Task: estimate the r2SCAN ΔSCF on r2SCAN+rVV10 geometries result for a surface Ir atom (bonded to 9 Ir, and to N of the adsorbate; 0.1 Å above the adsorbate-free surface's top heavy atom; one of 2 alike) beside intact adsorbed Al(NMe2)3 on pristine Ir(111) (surface coverage 0.98 nm⁻²) (remark: its lab check passed, but had no case like this).
Answer: BE(Ir 4f7/2) relative to the Fermi edge with single-line experimental calibration 60.68 eV, Ir 4f7/2 core-level shift with respect to the substrate line -0.13 eV, Ir 4f7/2 BE shift from the substrate line (initial-state part only) -0.23 eV and final-state (screening) contribution to the Ir 4f7/2 binding energy shift from the substrate line 0.10 eV